First-principles data

rhombohedral BaZrO₃ (R3̄) by hybrid DFT (HSE06) → hole mass (harmonic mean over directions) 2.846 m_e
monoclinic Lu2O3 (C2/m) by rev-vdW-DF2 → theoretical widest gap near the Fermi level 3.897 eV, theoretical gap between filled and empty levels 3.897 eV [expt.: Lu2O3 (Ia-3): band gap = 5.5 eV]
corundum-type V₂O₃ (R3̄c), H_{O} defect, 16.7% H-doped by hybrid DFT (HSE06) → density of states within about 0.4 eV of the Fermi level 0.003 states/eV per atom, net spin moment of the cell 9 μB, largest spin moment on one atom 2.179 μB
monoclinic Mg₂Zn₂S₃Te(010) surface (Cm), 4.0 Å thick film by hybrid DFT (HSE06) → ionization potential 6.84 eV
YAgS2 (P3m1), (11-20) surface, 10.0 Å film by DFT (LDA) → theoretical smallest direct gap 2.096 eV
monoclinic AgCu₃Au₄Sn₄(010) surface (C2/m), 6.5 Å thick film by r²SCAN+D3(BJ)-ATM (remark: doubtful: the k-mesh, or the interpolation on it, may be too coarse) → density of states within about 0.2 eV of the Fermi level 0.278 states/eV per atom
monoclinic CaLa₂Ni₄Ga₂ (C2/m) by DFT (r2SCAN) → volume 19.3 Å³ per atom
orthorhombic Ca₂Cu₃Zn (Fmmm) by DFT (r2SCAN) → lattice constant a 7.835 Å, lattice constant b 8.409 Å, lattice constant c 14.55 Å
monoclinic TaMoAs₄ (P2/m) by DFT (r2SCAN) → density 9.106 g/cm³, mean distance to the nearest neighbour 2.576 Å, lattice constant a 7.762 Å, lattice constant b 3.378 Å, lattice constant c 8.638 Å, β of the conventional cell 111.8 °
Mg5Rh4Ga2 (P-1), (001) surface, 7.5 Å film by HISS → theoretical band gap 0.00 eV
SrCaSn (F-43m) by DFT (r2SCAN) → mean electron effective mass 0.48 electron masses
hexagonal Sc₄SnBiN₂(112̄0) surface (P6̄m2), 8.3 Å thick film by DFT (r2SCAN) → surface energy 1.25 J/m²
tetragonal Mg₄Sc₃Ag (P4/mmm) by r²SCAN+D3(BJ)-ATM → density of states within about 0.4 eV of the Fermi level 0.770 states/eV per atom
trigonal Sc₂S₃ (P3̄m1), freestanding sheet, N = 2 layers by HSE06+D3 → mean electron effective mass 0.72 electron masses
hexagonal Te₂Se (P6₃mc), freestanding sheet, N = 4 layers by HSE06+D3(BJ) (remark: doubtful) → electron affinity 5.91 eV
alpha-WC, Pb_{W} defect, 1 out of 18 by DFT (r2SCAN) → density of states within about 0.4 eV of the Fermi level 0.185 states/eV per atom
orthorhombic NbWSSe₃ (Pmn2₁), freestanding sheet, N = 2 layers by rVV10 → density of states within about 0.2 eV of the Fermi level 0.484 states/eV per atom
orthorhombic Mo₃VSe₈ (Pmm2), v_{Se}× defect (site 2 of 4), 24-atom cell, chemical potentials of the pure elements by DFT (LDA) (remark: doubtful: it includes the strain energy of another functional's geometry) → formation energy 3.06 eV
orthorhombic La₃Fe₂Cu₂Si₄ (Immm), V_{Fe}× defect, 33-atom simulation cell by DFT (r2SCAN) → density of states within about 0.4 eV of the Fermi level 0.652 states/eV per atom
Na3AsS4 (Pmn21) by TPSS → onset of strong absorption (10 per μm) 3.254 eV, reflectance at 589 nm 12.47 %, refractive index at 589 nm 2.092, extinction coefficient at 589 nm 0.000, refractive index at 193 nm 2.640, extinction coefficient at 193 nm 1.155
triclinic Hf₅Ti₂C₇ (P1̄), Zr_{Hf} defect (site 3 of 3), 1 out of 10 by MS-PBEl → density of states within about 0.4 eV of the Fermi level 0.144 states/eV per atom
rutile-type SiO₂(100) surface, 8.4 Å thick film by r²SCAN+D3(BJ) → ionization potential 9.09 eV [expt.: SiO2 (amorphous): ionisation energy = 9.4 eV]
monoclinic Bi₃SbTe₂ (C2/c) by DFT (r2SCAN) (remark: doubtful: it relaxed to a cell whose proportions differ from the given one's by over 8%) → formation energy -0.04 eV per atom
hexagonal In₃P₂As (P6₃mc) by hybrid DFT (HSE06) → formation energy -0.33 eV per atom
tetragonal Mn₄FeAl₅ (P4/mmm), V_{Al}× defect (site 1 of 3), 40-atom simulation cell by DFT (r2SCAN) (remark: doubtful) → net spin moment of the cell 45.62 μB
hexagonal TaMoRh₃Co₃ (P6̄m2), Hᵢ× defect, 24-atom simulation cell by DFT (LDA) → net spin moment of the cell 0.002 μB, largest spin moment on one atom 0.000 μB
trigonal VWN₂ (P3m1), v_{W}× defect (site 1 of 3), 48-atom simulation cell by DFT (r2SCAN) → density of states within about 0.4 eV of the Fermi level 0.375 states/eV per atom
MgCuSb (P63mc), (10-10) surface, 15.0 Å film by MS0 → work function 4.38 eV
monoclinic PtNb₂Te₆ (C2/m), Mo_{Nb} defect, 1 out of 10 by r²SCAN+rVV10 → lattice constant a 13.73 Å, lattice constant b 3.572 Å, lattice constant c 11.24 Å, mean distance from the doped site to its 7 nearest neighbours 2.797 Å, change in volume per atom -0.490 %
monoclinic Pb₂CdSeTe₂(110) surface (C2/m), 8.3 Å thick film by TPSS → ionization potential 4.77 eV
TiTaC2 (P4mm), Hf substituting for Ta (site 3 of 3), 1 in 12 by hybrid DFT (HSE06) → density of states within about 0.4 eV of the Fermi level 0.219 states/eV per atom
monoclinic Mg₅Sn₂ (C2/c), Mg_{Sn}× defect, supercell of 28 atoms, under magnesium-rich conditions by DFT (PBEsol) → formation energy 0.25 eV